Computed values

When an O atom (in a molecule with no bond to the surface; bonded to C and Si; one of 4 alike) of intact adsorbed Si(OEt)4 on amorphous SiO$_2$ surface with OH at an areal density of 4.1 nm⁻² (adsorption density 0.69 nm⁻²) is calculated with r²SCAN+rVV10 (remark: one small patch, and a learned potential made the glass; the surface is metastable, as it has a lower form), the bond length d(O-C) is 1.44 angstrom, the bond length d(O-Si) is 1.62 angstrom and the height above the topmost non-hydrogen atom of the adsorbate-free surface is 1.8 angstrom.

We ran r²SCAN+rVV10 on an O atom (bonded to C and Si, and to Si of the surface) of intact adsorbed SiMe3(OMe) on bare Si(100), with buckled dimers (p(2×2)) (coverage 0.85 per nm²) (remark: at best metastable, as a reacted form is lower) and found that its bond length d(O-C) is 1.47 angstrom, its bond length d(O-Si) is 1.76 angstrom, its oxygen–silicon bond distance to the surface is 1.86 angstrom and its height above the topmost non-hydrogen atom of the adsorbate-free surface is 1.3 angstrom.